Computed values

Formula & Case & Method & Remark & Result \\
\hline
Cu self-diffusion along the coincidence interface of Cu(111) with Al-terminated α-Al2O3(0001) & matched at 13:4 surface cells, rotated by 13.9°, Al2O3 strained by -4.2% and -4.2% & RPBE & the same calculation in r2SCAN missed its lab check; an idealized interface; the cell's two interfaces act on each other across the thin layer & migration barrier of the Cu vacancy (along [-101]) 1.09 eV; migration barrier of the Cu vacancy (along [1-21]) 1.09 eV \\
Cu self-diffusion along the Σ7 (111) twist grain boundary in fcc Cu & - & PBEsol & the same calculation in r2SCAN missed its lab check & migration barrier of the Cu vacancy (along [3-2-1]) 0.69 eV; migration barrier of the Cu vacancy (along [14-5]) 0.69 eV; migration barrier of the Cu self-interstitial (along [3-2-1]) 0.16 eV; migration barrier of the Cu self-interstitial (along [14-5]) 0.16 eV \\
Cu self-diffusion along the coincidence interface of Cu(111) with bcc Ta(110) & coincidence lattice with 14:10 surface cells, θ = 10.2°, ε(Ta) = 3.1%, -2.7% & PBEsol & the same calculation in r2SCAN missed its lab check; an idealized interface & migration barrier of the Cu vacancy (along [-101]) 0.68 eV; migration barrier of the Cu vacancy (along [1-21]) 0.68 eV; migration barrier of the Cu self-interstitial (along [-101]) 0.73 eV; migration barrier of the Cu self-interstitial (along [1-21]) 0.73 eV \\
Cu self-diffusion along the coincidence interface of Cu(111) with W(110) & matched at 10:8 surface cells, rotated by 5.3°, W strained by -0.3% and -2.3% & r²SCAN & this method missed its lab check; an idealized interface & migration barrier of the Cu vacancy (along [-101]) 0.91 eV; migration barrier of the Cu vacancy (along [1-21]) 0.78 eV; migration barrier of the Cu self-interstitial (along [-101]) 0.58 eV; migration barrier of the Cu self-interstitial (along [1-21]) 0.39 eV \\
Cu self-diffusion along the coherent interface of Cu(111) with two sheets of h-BN & matched at 1:1 surface cells, rotated by 0°, BN strained by 0.7% and 0.7% & rev-vdW-DF2 & the same calculation in r2SCAN missed its lab check; an idealized interface & migration barrier of the Cu vacancy (along [-101]) 0.54 eV; migration barrier of the Cu vacancy (along [1-21]) 0.54 eV; migration barrier of the Cu self-interstitial (along [-101]) 0.14 eV; migration barrier of the Cu self-interstitial (along [1-21]) 0.14 eV \\